Simulation summary

## pair of hydrogen atoms in a single oxygen vacancy in a-InGaZnO4 at a low density of 4.75 g/cm³, site-averaged
r2SCAN + transition-state theory results
remark: a learned potential made the glass; not checked against measurements
log10 k_hop(100 °C) in s⁻¹, minimum-E_a H migration between metal cations, defect charge 0: 4.5
log10 k_hop(250 °C) in s⁻¹, minimum-E_a H migration between metal cations, defect charge 0: 6.9
log10 k_hop(400 °C) in s⁻¹, minimum-E_a H migration between metal cations, defect charge 0: 8.3